Calculated properties

r2SCAN meta-GGA gives Co in Fm-3m an elastic Debye temperature of 516.2 K. Experimentally, it has a Debye temperature of 410 K (cubic).